First-principles data

| Crystal | Symmetry | Method | Optimized power factor S²σ for electron doping (directional mean, model calibrated on full matrix elements) [μW/(cm K²)] |
|---|---|---|---|
| 4H-PbI2 | P63mc | a model fitted to full electron-phonon transport (PBEsol, on bands fitted to HSE06's, with spin-orbit coupling) | 3.1 |